{"formula": "(101) face of α-cristobalite (SiO2) bearing 4.9 single silanols (≡Si–OH) per square nanometre", "case": "reaction O-AlMeCl* + N2H4 → O-AlCl(NHNH2)* + CH4 (co-reactant's ligand exchange; following O-H* + AlMe2Cl → O-AlMeCl* + CH4; the grafted Al is bonded to one O and one OH of the surface), 1.63 nm² cell", "xc": "r2SCAN+rVV10", "remark": "this method missed its lab check on barriers; a lower path may exist", "transition-state energy above the adsorbed reactants [eV]": 1.32, "ETS relative to the separated reactants [eV]": 0.01, "reverse energy barrier from the product state before desorption [eV]": 1.02}